First-principles data

Task: estimate the HSE result for monoclinic P21/c HfO2 co-doped with Al (3.12%) and Nb (3.12%) on the cation sublattice (relaxed lattice parameters and positions (zero stress), one Hf30AlNbO64 SQS, no configurational averaging) (remark: not checked against measurements).
Answer: theoretical bandgap energy (counting any defect levels) 4.6 eV

Task: estimate the LDA result for Sn-substituted Zn0.67Mg0.33O in the rocksalt structure (cation-site occupancy: 2.08% Sn, 2.08% compensating vacancies) (relaxed lattice parameters and positions (zero stress), one Zn30Mg16SnO48 SQS, no configurational averaging) (remark: the same calculation in HSE06 missed its lab check).
Answer: theoretical bandgap energy (counting any defect levels) 1.8 eV

Q: What does TASK on r²SCAN+rVV10 geometries give for the P4mm polymorph of BaTiO3 in the bulk (at -3% biaxial strain in its (001) plane) (remark: not checked against measurements)?
A: The theoretical bandgap energy is 2.7 eV.

Task: estimate the HSE06 on r²SCAN+rVV10 geometries result for Mg and Hf co-doped wurtzite AlN (16.7% and 16.7% of cation sites, respectively) ((0001) growth plane, -1% biaxial strain, disorder represented by a single quasi-random Al32Mg8Hf8N48 supercell) (remark: this method missed its lab check).
Answer: theoretical bandgap energy (counting any defect levels) 3.5 eV

Q: What does HSE06 on r²SCAN+rVV10 geometries give for tetragonal (P42/nmc) ZrO2 with Gd on 12.5% of the cation sites, Ce on 6.25% of the cation sites and compensating vacancies on 3.12% of the O sites (stress-free, one quasi-random Zr26Gd4Ce2O62 cell) (remark: not checked against measurements; 4f levels left out)?
A: The theoretical bandgap energy (counting any defect levels) is 3.8 eV.

Task: estimate the GGA-PBEsol result for Ba-doped, O-deficient tetragonal ZrO2 (P42/nmc) with Ba on 3.12% of cation sites and compensating vacancies on 1.56% of O sites (in-plane lattice fixed to the polar phase's (111) plane at -3% biaxial strain, most stable orientation of this phase, one Zr31BaO63 special quasirandom structure) (remark: not checked against measurements; the tetragonal cell is distorted, and is tetragonal only on average).
Answer: theoretical bandgap energy (counting any defect levels) 3.9 eV

Task: estimate the r²SCAN result for tetragonal (P42/nmc) Hf0.5Zr0.5O2 with Mg on 6.25% of the cation sites and compensating vacancies on 3.12% of the O sites (clamped to the polar phase's (001) plane at 0% biaxial strain, in its own lowest orientation, one quasi-random Hf15Zr15Mg2O62 cell) (remark: not checked against measurements; the tetragonal cell is distorted, and is tetragonal only on average).
Answer: theoretical bandgap energy (counting any defect levels) 4.6 eV

Q: What does HSE06 on r²SCAN+rVV10 geometries give for Y-doped wurtzite GaN with Y on 16.7% of cation sites ((0001) epitaxial film, 0% biaxial strain, alloy modeled by one Ga40Y8N48 SQS, polarization reversal of 48 formula units along the lowest path found without constraints)?
A: The theoretical bandgap energy (at the transition state) is 2.8 eV.

Q: What does LDA give for the tetragonal polymorph of HfO2 (P42/nmc) with tin replacing 12.5% of the host cations (relaxed lattice parameters and positions (zero stress), one Hf28Sn4O64 SQS, no configurational averaging) (remark: not checked against measurements; the tetragonal cell is distorted, and is tetragonal only on average)?
A: The theoretical bandgap energy (counting any defect levels) is 3.7 eV.

Q: What does HSE06 on r²SCAN+rVV10 geometries give for Ga-doped wurtzite Al0.67Sc0.33N with Ga on 8.33% of cation sites ((0001) epitaxial film, biaxial strain of 0%, alloy modelled by one Al28Sc16Ga4N48 SQS, spatially uniform P reversal passing through hexagonal BN-like layers)?
A: The theoretical bandgap energy (at the transition state) is 2.6 eV.

Q: What does HSE06 on r²SCAN+rVV10 geometries give for Gd-doped wurtzite Al0.67Sc0.33N with Gd on 2.08% of cation sites (zero stress, single Al31Sc16GdN48 SQS, homogeneous polarization switching via the nonpolar h-BN-like phase) (remark: 4f levels left out)?
A: The theoretical bandgap energy (at the transition state) is 2.7 eV.

Task: estimate the HSE06 on r²SCAN+rVV10 geometries result for polar orthorhombic (Pca21) Hf0.5Zr0.5O2 with Sn on 18.8% of the cation sites (relaxed lattice parameters and positions (zero stress), one Hf13Zr13Sn6O64 SQS, no configurational averaging) (remark: not checked against measurements).
Answer: theoretical bandgap energy (counting any defect levels) 5.2 eV

Q: What does r²SCAN give for non-polar orthorhombic (Pbcn) Hf0.5Zr0.5O2 with Lu on 6.25% of the cation sites and compensating vacancies on 1.56% of the O sites (stress-free, one quasi-random Hf15Zr15Lu2O63 cell) (remark: not checked against measurements)?
A: The theoretical bandgap energy (counting any defect levels) is 4.0 eV.

Task: estimate the r²SCAN result for HfO2 + 3.12 at.% Si (cation basis), orthorhombic Pbca, antipolar (relaxed lattice parameters and positions (zero stress), one Hf31SiO64 SQS, no configurational averaging) (remark: not checked against measurements).
Answer: theoretical bandgap energy (counting any defect levels) 4.5 eV

Q: What does r²SCAN+rVV10 give for antipolar orthorhombic (Pbca) HfO2 with Gd on 3.12% of the cation sites and Nb on 3.12% of the cation sites (stress-free, one quasi-random Hf30GdNbO64 cell) (remark: not checked against measurements; 4f levels left out)?
A: The theoretical bandgap energy (counting any defect levels) is 3.6 eV.

Task: estimate the HSE06 on r²SCAN+rVV10 geometries result for tetragonal (P42/nmc) HfO2 with Er on 6.25% of the cation sites and compensating vacancies on 1.56% of the O sites (clamped to the polar phase's (001) plane at -2% biaxial strain, in its own lowest orientation, one quasi-random Hf30Er2O63 cell) (remark: not checked against measurements; 4f levels left out).
Answer: theoretical bandgap energy (counting any defect levels) 6.0 eV

Task: estimate the r²SCAN result for vacancy-compensated Sc-doped Hf0.5Zr0.5O2 (monoclinic, P21/c) with 12.5% Sc on cation sites and 3.12% vacancies on O sites (in-plane lattice fixed to the polar phase's (001) plane at 0% biaxial strain, most stable orientation of this phase, one Hf14Zr14Sc4O62 special quasirandom structure) (remark: not checked against measurements).
Answer: theoretical bandgap energy (counting any defect levels) 4.0 eV

Q: What does GGA-PBEsol give for rutile-type TiO2 with 2 substitutional B on the Ti sublattice and 1 vacancy on the O sublattice per 8-formula-unit cell (space group P1, fully optimized lattice, most stable atomic arrangement found) (remark: not checked against measurements; the rutile cell is probably only metastable)?
A: The theoretical bandgap energy is 2.4 eV.

Task: estimate the HSE06 on r²SCAN+rVV10 geometries result for Sc-doped wurtzite AlN with Sc on 41.7% of cation sites ((0001) growth plane, +1% biaxial strain, disorder represented by a single quasi-random Al28Sc20N48 supercell) (remark: this method missed its lab check).
Answer: theoretical bandgap energy (counting any defect levels) 4.1 eV

Q: What does G0W0@PBEsol on r²SCAN+rVV10 geometries give for anatase-phase TiO2 (C2/c phase, (112) film, biaxial strain of +3%) (remark: not checked against measurements)?
A: The theoretical bandgap energy is 3.8 eV.

Q: What does rev-vdW-DF2 with spin-orbit coupling give for a bilayer of H-MoSTe (S-Mo-Te from the bottom) on WSe2 in AbA BcB stacking (stacking order: bottom → top, anions: uppercase, in-plane lattices: strained to match) (remark: not checked against measurements)?
A: The theoretical bandgap energy is 0.3 eV.

Task: estimate the HSE06 on r²SCAN+rVV10 geometries result for vacancy-compensated Sc-doped Hf0.5Zr0.5O2 (monoclinic, P21/c) with 6.25% Sc on cation sites and 1.56% vacancies on O sites (in-plane lattice fixed to the polar phase's (001) plane at 0% biaxial strain, most stable orientation of this phase, one Hf15Zr15Sc2O63 special quasirandom structure) (remark: not checked against measurements).
Answer: theoretical bandgap energy (counting any defect levels) 5.1 eV

Task: estimate the LDA result for Sc-doped, O-deficient tetragonal HfO2 (P42/nmc) with Sc on 6.25% of cation sites and compensating vacancies on 1.56% of O sites (in-plane lattice fixed to the polar phase's (001) plane at -1% biaxial strain, most stable orientation of this phase, one Hf30Sc2O63 special quasirandom structure) (remark: not checked against measurements).
Answer: theoretical bandgap energy (counting any defect levels) 4.1 eV

Q: What does HSE06 on r²SCAN+rVV10 geometries give for (Al,Sc):ZrO2, tetragonal P42/nmc, 3.12% Al plus 3.12% Sc cation-site substitution with compensating vacancies on 1.56% of O sites (relaxed lattice parameters and positions (zero stress), one Zr30AlScO63 SQS, no configurational averaging) (remark: not checked against measurements)?
A: The theoretical bandgap energy (counting any defect levels) is 5.6 eV.

Task: estimate the HSE06 on r²SCAN+rVV10 geometries result for the 180° (010) wall between ferroelectric domains of Pca21 orthorhombic Hf0.5Zr0.5O2 (with the tetragonal pattern kept and the polar layers in register, cations ordered in planes that alternate along c, at -3% biaxial strain across the polar axis) (remark: not checked against measurements).
Answer: theoretical bandgap energy (of a single domain, on the supercell's k-mesh) 5.6 eV, theoretical bandgap energy (with the walls, on the supercell's k-mesh) 5.5 eV, VBM shift relative to a single domain 0.16 eV and conduction band edge relative to a single domain's 0.01 eV

Q: What does HSE06 on r²SCAN+rVV10 geometries give for Al/Ta co-doped tetragonal HfO2 (P42/nmc) with 6.25% Al and 6.25% Ta on the cation sites (in-plane lattice fixed to the polar phase's (001) plane at +2% biaxial strain, most stable orientation of this phase, one Hf28Al2Ta2O64 special quasirandom structure) (remark: not checked against measurements; the tetragonal cell is distorted, and is tetragonal only on average)?
A: The theoretical bandgap energy (counting any defect levels) is 5.7 eV.

Q: What does LDA give for Mg and Hf co-doped wurtzite AlN (8.33% and 8.33% of cation sites, respectively) (relaxed lattice parameters and positions (zero stress), one Al40Mg4Hf4N48 SQS, no configurational averaging) (remark: the same calculation in HSE06 missed its lab check)?
A: The theoretical bandgap energy (counting any defect levels) is 2.7 eV.

Q: What does HSE06 on r²SCAN+rVV10 geometries give for wurtzite Al0.67Sc0.33N with Y on 8.33% of the cation sites ((0001) film at -1% biaxial strain, one quasi-random Al28Sc16Y4N48 cell, uniform polarization reversal through the layered hexagonal structure)?
A: The theoretical bandgap energy (at the transition state) is 2.2 eV.

Task: estimate the HSE06 on r²SCAN+rVV10 geometries result for N-doped monoclinic Hf0.5Zr0.5O2 (P21/c) with N on 3.12% of anion sites and charge-compensating vacancies on 1.56% of O sites (relaxed lattice parameters and positions (zero stress), one Hf16Zr16O61N2 SQS, no configurational averaging) (remark: not checked against measurements).
Answer: theoretical bandgap energy (counting any defect levels) 5.0 eV

Q: What does HSE06 on r²SCAN+rVV10 geometries give for layered hexagonal AlN doped with 33.3 cat% Lu, held flat (lattice-matched in plane to wurtzite (0001), biaxially strained by +1%, one SQS supercell (Al32Lu16N48)) (remark: this method missed its lab check)?
A: The theoretical bandgap energy (counting any defect levels) is 2.5 eV.

Q: What does HSE06 on r²SCAN+rVV10 geometries give for monoclinic (P21/c) ZrO2 with uncompensated vacancies on 3.12% of the O sites (stress-free, Zr32O62 cell) (remark: not checked against measurements)?
A: The theoretical bandgap energy (counting any defect levels) is 1.5 eV.

Q: What does HSE06 on r²SCAN+rVV10 geometries give for vacancy-compensated Sr-doped Hf0.5Zr0.5O2 (monoclinic, P21/c) with 3.12% Sr on cation sites and 1.56% vacancies on O sites (in-plane lattice fixed to the polar phase's (001) plane at +1% biaxial strain, most stable orientation of this phase, one Zr16Hf15SrO63 special quasirandom structure) (remark: not checked against measurements)?
A: The theoretical bandgap energy (counting any defect levels) is 5.4 eV.